transition-state theory on r2SCAN+rVV10 gives the reaction O-H* + HfCl4 → O-HfCl3* + HCl at a full inhibitor layer of bis(dimethylamino)dimethylsilane (bound by SiMe2(NMe2)2 + H* → SiC4H12N* + C2H7N; 2.0 per nm²) on a-TiO2 (4.1 OH/nm²) (1.46 nm² cell, gas at 10 Pa) (remark: not checked against measurements; from a constrained structure, not a true saddle; one patch of a glass that a learned potential made; the products lie above the transition state; with estimated vibrations) a Arrhenius activation energy of the reaction from the adsorbed state (250 °C) of 0.63 eV, a log10 of the prefactor of the reaction from the adsorbed state in s⁻¹ (250 °C) of 13.1, a log10 of the rate constant of the reaction from the adsorbed state in s⁻¹ (250 °C) of 7.1 and a log10 of the reaction probability per collision (250 °C) of -0.3.